| formula | case | method | remark | result |
|---|---|---|---|---|
| 2H-AlN | zirconium-boron pair (Zr_Al–B_Al), charge -1, spin 1, about Cs symmetry, nucleus: Zr with 5 N at 2.13 to 2.60 Å, part of the defect and with the most spin | DD-PBE0 on HSE06 geometries | sensitive to the k-mesh | Voronoi spin population of the atom 0.968 electrons |
| otherwise H-covered Si(110) | band of the Ge-Si stretch of SiH3 bonded to Ge (one mode per cell) at the reacting site after the step Si2H6(g) → SiH3* + SiH3* (at two bonded surface atoms (bare Si and bare Ge)), 1.3 nm² cell | rev-vdW-DF2 | not checked against measurements; the product may have lower forms; less sure, as it couples to atoms that were held | infrared band strength per cell for out-of-plane polarisation 0.0 km/mol |